{"formula": "InGaZnO4 (amorphous, quench rate = 3 K/ps)", "case": "O atom (bonded to 2 In and 1 Zn; 1.54 Å from the defect) at interstitial H (charge +1; as a hydroxyl; nearest metals Ga at 2.2 Å, Zn at 2.4 Å, Zn at 2.4 Å, Zn at 2.5 Å and In at 2.7 Å)", "xc": "DFT-r2SCAN", "remark": "not checked against measurements; a learned potential made the glass; without the cell's charged background, about 0.2 eV higher per unit of positive charge; with the core hole its sign may differ", "initial-state O 1s binding-energy shift (relative to its element's mean in the defect-free film) [eV]": -0.04, "initial-state O 1s binding-energy shift (relative to the same atom without the defect) [eV]": 0.37}